Calculated properties

Q: What does r2SCAN give for La2Pd9Ag (space group P4/mmm)?
A: The mean imaginary part of the interband dielectric function from 800 to 2500 nm is 21.

Q: What does r2SCAN give for Sc2HfAlN (space group P4/mmm)?
A: The mean imaginary part of the interband dielectric function from 800 to 2500 nm is 6.3.

Q: What does r2SCAN give for ScNi3P2 (space group C2/m)?
A: The mean imaginary part of the interband dielectric function from 800 to 2500 nm is 34.

Task: estimate the r2SCAN result for Pd6Au5Ge (space group Immm).
Answer: mean imaginary part of the interband dielectric function from 800 to 2500 nm 36

Q: What does r2SCAN give for MgIr4 (space group I4/m)?
A: The mean imaginary part of the interband dielectric function from 800 to 2500 nm is 71.

Task: estimate the r2SCAN result for Ba2Zn2SnSi (space group P-6m2).
Answer: mean imaginary part of the interband dielectric function from 800 to 2500 nm 14

Q: What does r2SCAN give for La3Nb2N6 (space group I4/mmm)?
A: The mean imaginary part of the interband dielectric function from 800 to 2500 nm is 2.0.

Q: What does r2SCAN give for Ag5Zn (space group Cm)?
A: The mean imaginary part of the interband dielectric function from 800 to 2500 nm is 32.

Task: estimate the r2SCAN result for CaLaIr4Si4 (space group P4/mmm).
Answer: mean imaginary part of the interband dielectric function from 800 to 2500 nm 21

Task: estimate the r2SCAN result for Y2RhIrGa (space group Imm2).
Answer: mean imaginary part of the interband dielectric function from 800 to 2500 nm 32

Task: estimate the r2SCAN result for Sc5BS4 (space group I4/m).
Answer: mean imaginary part of the interband dielectric function from 800 to 2500 nm 4.6

Q: What does r2SCAN give for Mo3CrGa2C2 (space group P3m1)?
A: The mean imaginary part of the interband dielectric function from 800 to 2500 nm is 33.

Q: What does r2SCAN give for Zr3Pt3ZnAl2 (space group Amm2)?
A: The mean imaginary part of the interband dielectric function from 800 to 2500 nm is 25.

Task: estimate the r2SCAN result for Cu8Au4In (space group Pmm2).
Answer: mean imaginary part of the interband dielectric function from 800 to 2500 nm 37

Q: What does r2SCAN give for Pd4CuSb (space group C2/m)?
A: The mean imaginary part of the interband dielectric function from 800 to 2500 nm is 38.

Q: What does r2SCAN+rVV10 give for BaCaLa2Te4 (space group P2/m)?
A: The mean imaginary part of the interband dielectric function from 800 to 2500 nm is 3.0.

Task: estimate the r2SCAN result for SrAu11Ga (space group C2/m).
Answer: mean imaginary part of the interband dielectric function from 800 to 2500 nm 49

Task: estimate the r2SCAN result for NiSb2 (space group Pnnm).
Answer: mean imaginary part of the interband dielectric function from 800 to 2500 nm 24

Q: What does r2SCAN give for ScNb6Sn6 (space group P6/mmm)?
A: The mean imaginary part of the interband dielectric function from 800 to 2500 nm is 43.

Task: estimate the r2SCAN result for TmRu2Ge2 (space group I4/mmm).
Answer: mean imaginary part of the interband dielectric function from 800 to 2500 nm 22

Q: What does r2SCAN give for SrPd8Zn4 (space group I4/mmm)?
A: The mean imaginary part of the interband dielectric function from 800 to 2500 nm is 32.

Q: What does r2SCAN give for CuPt4S8 (space group R-3m)?
A: The mean imaginary part of the interband dielectric function from 800 to 2500 nm is 11.

Task: estimate the r2SCAN result for Sc5Rh4Ag (space group P4/mmm).
Answer: mean imaginary part of the interband dielectric function from 800 to 2500 nm 40

Q: What does r2SCAN give for ZrPtSi2 (space group Cmcm)?
A: The mean imaginary part of the interband dielectric function from 800 to 2500 nm is 37.

Q: What does r2SCAN+rVV10 give for Bi9I2 (space group P2_1/m)?
A: The mean imaginary part of the interband dielectric function from 800 to 2500 nm is 15.

Task: estimate the r2SCAN result for Pd6AuAl2 (space group C2/m).
Answer: mean imaginary part of the interband dielectric function from 800 to 2500 nm 33

Task: estimate the r2SCAN result for Sc2MgGeC (space group P4/mmm).
Answer: mean imaginary part of the interband dielectric function from 800 to 2500 nm 15

Q: What does r2SCAN give for Mg2Cu3Al2 (space group R-3m)?
A: The mean imaginary part of the interband dielectric function from 800 to 2500 nm is 17.

Task: estimate the r2SCAN result for SrAuSn2 (space group P2_1/m).
Answer: mean imaginary part of the interband dielectric function from 800 to 2500 nm 25

Q: What does r2SCAN+rVV10 give for TiTe2 (space group R-3m)?
A: The mean imaginary part of the interband dielectric function from 800 to 2500 nm is 19.

Task: estimate the r2SCAN result for TiZn (space group P4/mmm).
Answer: mean imaginary part of the interband dielectric function from 800 to 2500 nm 22

Q: What does r2SCAN give for Pd2PtCu3 (space group Cmmm)?
A: The mean imaginary part of the interband dielectric function from 800 to 2500 nm is 30.